Simulation summary

compound & case & theory & remark & energy of the activated complex relative to the reactant in the gas phase [eV] \\
\hline
step 1,3-cyclohexadiene* → cyclo[CH$_{2}$CHCHCHCHCH]* + H* on Mo(110) bearing a precoverage of 10.7 CO per nm² & 1.12 nm² cell, chd: 1,3-cyclohexadiene & rev-vdW-DF2 & this method missed its lab check on clean surfaces' barriers; any barrier to entering the layer is left out & -0.05 \\
reaction Ir(C2H4)2(Cp)* → Ir(cyclo[CCHCHCHCH])(C2H4)2* + H* on Ir(111) precovered with 5.6 NH per nm² & simulation cell of 1.61 nm² in the surface plane & optB88-vdW//rev-vdW-DF2 & the same calculation in rev-vdW-DF2 missed its lab check on clean surfaces' barriers; counts from the reactant's rearranged layer; the search may have missed a lower arrangement of the layer & -0.32 \\